[PBEsol] AgKCl2 (P-3m1): volume = 24.4 Å³/atom
[MACE-MPA-0 (machine-learned potential)] Cs2AgSbI6 (P4/mmm): energy of formation = -0.96 eV/atom
[PBE+D3(BJ)] InB3N2P2 (Cm): energy of formation = -0.13 eV/atom
[PBE] SnGeS2 (R-3m): volume = 22.4 Å³/atom
[PBEsol] B2 RuSi: volume = 12.3 Å³/atom
[r2SCAN+rVV10] Sn3N4 (I-43d): volume = 14.6 Å³/atom
[LDA] Bi2Sb2Se3STe2 (Pm), shear strain of +1.5% between the [100] and [010] directions: energy relative to the unstrained cell = 0.608 meV/atom, shear stress = 0.468 GPa
[SevenNet-0 (machine-learned potential)] PdRuGe (P4/nmm) (remark: without LO-TO splitting): top optical phonon = 255 cm-1
[PBEsol] InTh2H4 (I4/mcm): bulk modulus = 104 GPa
[PBEsol] PtCoFe2B2 (Pma2): energy of formation = -0.24 eV/atom
[r²SCAN] AlInCu2O4 (P-3m1): elastic constant C33 = 465.7 GPa, elastic constant C44 = 27.44 GPa, Poisson's ratio (Hill average) = 0.351, longitudinal speed of sound in a polycrystal = 6.216 km/s, transverse speed of sound in a polycrystal = 2.980 km/s, elastic Debye temperature = 438.8 K
[PBE] Cd6S5Se (Cm), +3% biaxial strain in the (001) plane: calculated smallest direct gap = 0.915 eV
[PBE] In5PAs4 (I-4m2): volume = 29.0 Å³/atom
[PET-OMat-S (machine-learned potential)] Ga3InP3As (P3m1): energy of formation = -0.32 eV/atom
[LDA] GeBiSbTe4, two-dimensional structure (remark: doubtful): electron affinity = 4.98 eV
[PBEsol] TiNb2TaN4 (R3m), cell parameters taken from TaNb2VN4: density of states within about 0.2 eV of the Fermi level = 0.441 states/eV per atom
[PET-OMAD-S (machine-learned potential)] Ti3ZrN4 (Imma): volume = 10.0 Å³/atom
[optB88-vdW] Mo2TeS3 (Cm), +3% uniaxial strain along [001]: calculated smallest direct gap = 1.254 eV
[PBEsol] AlBiHgTe4 (I-4), cell parameters taken from HgInAlTe4: density of states within about 0.2 eV of the Fermi level = 0.111 states/eV per atom
[MACE-MPA-0 (machine-learned potential)] TaBiPb2O6 (Pmna): bulk modulus = 106 GPa
[PBEsol] PtGa2 (P4/mmm): density = 10.47 g/cm³, mean distance to the nearest neighbour = 2.587 Å, lattice constant a = 4.098 Å, lattice constant c = 3.159 Å, mean distance from the Pt site to its 8 nearest neighbours = 2.587 Å
[PBEsol] PdPt2Ni9 (P4/mmm): net moment = 0.61 μB/atom
[PBEsol] Ba2HfTe4 (I4/mmm), +0.8% biaxial strain in the (001) plane: strain normal to the (001) plane = -0.438 %
[SevenNet-l3i5 (machine-learned potential)] CsRbFCl (P4mm): elastic constant C44 = 1.01 GPa, Poisson's ratio (Hill average) = 0.358, longitudinal speed of sound in a polycrystal = 2.337 km/s, transverse speed of sound in a polycrystal = 1.098 km/s, elastic Debye temperature = 111.8 K